Simulation summary

Crystal  Space group  Case  Theory  Result
monoclinic Y₂MoO₆  -  holes  r2SCAN + spin-orbit coupling  max. power factor/τ (T = 300 K) 8.9 ×10¹⁰ W/(m K² s); max. power factor/τ (T = 600 K) 12 ×10¹⁰ W/(m K² s); max. power factor/τ (T = 900 K) 14 ×10¹⁰ W/(m K² s)
Li(NH3)I  Cmc21  electrons  r2SCAN + spin-orbit coupling  max. power factor/τ (T = 300 K) 2.6 ×10¹⁰ W/(m K² s); max. power factor/τ (T = 600 K) 7.1 ×10¹⁰ W/(m K² s); max. power factor/τ (T = 900 K) 13 ×10¹⁰ W/(m K² s)
Ca₅MnP₄  Cm  -  r²SCAN  F_vib(50 K) 35 meV/atom; F_vib(100 K) 32 meV/atom; F_vib(200 K) 16 meV/atom; F_vib(298 K) -11 meV/atom; F_vib(600 K) -135 meV/atom; F_vib(1000 K) -359 meV/atom
bilayer calcium ruthenate (Ca₃Ru₂O₇)  Cmc2₁  -  r²SCAN  enthalpy of formation -2.26 eV/atom